Simulation summary

## o-hafnium oxide (Pca2₁), (Si(Hf) + Zr(Hf)) complex, charge -1, spin 1/2, about C1 symmetry, nucleus: O with 1 Si at 1.69 Å, 1 Hf at 2.08 Å and 1 Zr at 2.26 Å, 1.69 Å from the atom with the most spin
DFT-HSE06 results
remark: the electron may be partly the host's own
¹⁷O HFC principal value A_ii (lowest in magnitude): -28.9 MHz
¹⁷O principal hyperfine coupling constant (middle by magnitude): -29.2 MHz
¹⁷O A-tensor eigenvalue of largest magnitude: -47.8 MHz
core contribution to the ¹⁷O Fermi contact term: 4.19 MHz

## alpha-alumina (R3̄c), (La(Al) + Zr(Al)) complex, charge 0, spin 1/2, about C3 symmetry, nucleus: O with 2 Al at 1.83 Å, 1 Zr at 2.13 Å and 1 La at 2.48 Å, 2.13 Å from the atom with the most spin, mean of 3 alike
DFT-HSE06 results
¹⁷O HFC principal value A_ii (lowest in magnitude): 2.53 MHz
¹⁷O principal hyperfine coupling constant (middle by magnitude): 2.89 MHz
¹⁷O A-tensor eigenvalue of largest magnitude: -7.98 MHz
core contribution to the ¹⁷O Fermi contact term: 1.69 MHz